## vanadium germanide (V<sub>5</sub>Ge) (space group Cmmm), at 10 GPa
LDA results
cell volume per atom: 12.1 Å³/atom

## indium aluminum antimonide (InAl<sub>5</sub>Sb<sub>6</sub>) (space group R3)
HSE06 results
cell volume per atom: 30.2 Å³/atom

## intermetallic V<sub>4</sub>WCr (space group P4/mmm)
SevenNet-0 (machine-learned potential) results
cell volume per atom: 13.4 Å³/atom

## Ca3SeC3 (space group Cmmm)
PBEsol results
cell volume per atom: 20.6 Å³/atom